SevenNet-0 (machine-learned potential) predicts that Au substituting for Pb in Ca3PbF8 in P4/mmm (1 in 4) has an energy of substitution of 4.79 eV.
PBE predicts that As(Se) in Pb3S2Se in P-3m1, trigonal (1 in 4) (remark: doubtful: it includes the strain energy of another functional's geometry) has an energy of substitution of 1.78 eV.
SevenNet-0 (machine-learned potential) predicts that W substituting for Re in ThReB4 in Cmmm (1 in 4) has an energy of substitution of -0.27 eV.
vdW-DF2 gives In(Pb) (site 3 of 3) in Mg3Pb3S5Se in P3m1, trigonal (1 in 12) (remark: doubtful: it includes the strain energy of another functional's geometry) an energy of substitution of 0.66 eV.
PBE gives O(P) in GaP in P3m1, trigonal (1 in 18) (remark: doubtful) an energy of substitution of -0.60 eV.
PBEsol predicts that Mo(Ta) in Li2TaNbO6 in R3, rhombohedral (1 in 4) has an energy of substitution of 3.85 eV.
MACE-MPA-0 (machine-learned potential) predicts that Al substituting for Co in FeCoPtNi in Pmmm (1 in 8) has an energy of substitution of -1.31 eV.
r2SCAN+rVV10 predicts that Ga(Pb) in orthorhombic PbO (1 in 16) has an energy of substitution of 0.36 eV.
r2SCAN+rVV10 gives I(S) (next to 3 W) in ordered W0.5Mo0.5S2 in P-6m2, hexagonal (1 in 16) an energy of substitution of 2.56 eV.
PBE predicts that Ga(Si) (site 1 of 2) in ordered Sn0.1Si0.4Ge0.5 in I-4m2, tetragonal (1 in 12) has an energy of substitution of -0.03 eV.
SevenNet-0 (machine-learned potential) predicts that Zr(Ta) in K2TaNbO6 in Pmm2, orthorhombic (1 in 4) has an energy of substitution of 0.46 eV.
optB88-vdW predicts that C(Ge) in GeSi2 in P-3m1, trigonal (1 in 8) (remark: doubtful: it includes the strain energy of another functional's geometry) has an energy of substitution of 1.71 eV.
RPBE predicts that Mg substituting for Y in YScIn2N4 in Pmmm (1 in 4) (remark: doubtful: it includes the strain energy of another functional's geometry) has an energy of substitution of 2.78 eV.
PBEsol gives S(N) in TiN in I4/mmm, tetragonal (under +0.75% of biaxial strain in the (001) plane, 1 in 16) an energy of substitution of 2.88 eV.
PET-MAD-S 1.6 (machine-learned potential) gives S(Se) in famatinite-type Cu3SbSe4 (1 in 16) an energy of substitution of -0.20 eV.
PET-OMat-S (machine-learned potential) predicts that Mo(Ta) in ordered Ta0.25Nb0.75N in P-6m2, hexagonal (1 in 4) has an energy of substitution of 1.30 eV.
PBEsol predicts that Bi(Se) (next to 4 Zn) in Cd2Zn3Se3Te2 in Cm, monoclinic (1 in 9) has an energy of substitution of 2.20 eV.
PET-OMat-S (machine-learned potential) predicts that Mg(Sc) in ScNb3Re2 in Cm, monoclinic (1 in 6) has an energy of substitution of 1.27 eV.
PBE+D3(BJ) gives As substituting for Se (site 1 of 3) in In2Ga2Se3Te in P3m1 (1 in 12) an energy of substitution of 1.44 eV.
optB88-vdW gives Sb(Sn) (next to 4 Ge) in Sn3CGe2 in P3m1, trigonal (1 in 12) (remark: doubtful: it includes the strain energy of another functional's geometry) an energy of substitution of 0.27 eV.
PBEsol predicts that Sn(Sb) in InGaAsSb in R3m, rhombohedral (1 in 7) (remark: doubtful: it includes the strain energy of another functional's geometry) has an energy of substitution of 0.59 eV.
PBEsol predicts that Al substituting for Sn in SnSi2Ge3 in P3m1 (1 in 4) has an energy of substitution of 0.12 eV.
SCAN gives Sb(Sn) in Cd2Sn2GeO8 in P-1, triclinic (1 in 4) (remark: doubtful: it includes the strain energy of another functional's geometry) an energy of substitution of 1.68 eV.
PBE gives As(Ge) in ordered Ge0.2Si0.8 in C2/m, monoclinic (1 in 6) an energy of substitution of 0.53 eV.
PBEsol gives Sn(Al) (site 2 of 3) in ReAl6 in Cmcm, orthorhombic (1 in 24) (remark: doubtful: it includes the strain energy of another functional's geometry) an energy of substitution of 0.87 eV.
PBEsol gives Mo(W) in tetragonal WSi2 in I4/mmm, tetragonal (1 in 9) an energy of substitution of -0.48 eV.
LDA predicts that Te substituting for Cl in monoclinic KO3Cl in P21/m (1 in 8) (remark: doubtful: it includes the strain energy of another functional's geometry) has an energy of substitution of -0.66 eV.
rSCAN predicts that Br substituting for Te (next to 3 Ag and 1 As) in AgCuAs2Te2 in Pmn21 (1 in 8) (remark: doubtful: it includes the strain energy of another functional's geometry) has an energy of substitution of -0.12 eV.
SevenNet-0 (machine-learned potential) predicts that Sn substituting for In in InAl3O6 in R3 (1 in 4) has an energy of substitution of 0.85 eV.
AM05 gives Pb(In) in AuAgIn in F-43m, cubic (1 in 8) (remark: doubtful: it includes the strain energy of another functional's geometry) an energy of substitution of 0.47 eV.
PBEsol predicts that Ga substituting for Ti in TiSi2O6 in C2 (1 in 4) has an energy of substitution of 6.18 eV.
PET-OMat-S (machine-learned potential) predicts that S(Cl) in ZrCl3 in P63/mcm, hexagonal (1 in 18) (remark: doubtful: it includes the strain energy of another functional's geometry) has an energy of substitution of 0.66 eV.